| Formula | Symmetry | Theory | Mean distance from the Mg site to its 4 nearest neighbours [Å] |
|---|---|---|---|
| Mg2Zn2Se3Te | C2 | DFT (PBEsol) | 2.622 |
| Cd3Mg3S2Te4 | Pm | DFT (r2SCAN) | 2.686 |
| MgZnHg4S2Se4 | Cm | hybrid DFT (HSE06) | 2.513 |
| Cd2Mg8Se3STe6 | Pm | DFT (r2SCAN) | 2.688 |
| Mg3Hg2ZnTe6 | Cm | DFT (r2SCAN) | 2.791 |
| Li2MgSnS4 | Pc | DFT (r2SCAN) | 2.446 |
| Ag2MgSnSe2Te2 | C2 | DFT (r2SCAN) | 2.714 |
| Mg5ZnS2Te4 | Cm | DFT (r2SCAN) | 2.678 |
| Mg6TeSe5 | C2/m | DFT (PBEsol) | 2.741 |
| MgAlInS2Te2 | C2 | DFT (r2SCAN) | 2.644 |
| Ag2MgGeSe3Te | Cm | DFT (r2SCAN) | 2.668 |
| AgMgInTe3 | Cm | DFT (r2SCAN) | 2.796 |